DFT results

rhombohedral cesium potassium indium chloride (Cs2KInCl6) (space group R-3)
functional: vdW-DF3-opt1
volume: 31.4 Å^3/atom

trigonal cadmium zinc telluride (CdZn4Te5) (space group P3m1)
functional: DFT-LDA
volume: 28.5 Å^3/atom

tetragonal Mg3RhCd2 intermetallic (space group P4/mmm)
functional: r2SCAN meta-GGA
volume: 18.5 Å^3/atom

SrGeN2 (space group I-42d)
functional: revM06
volume: 14.3 Å^3/atom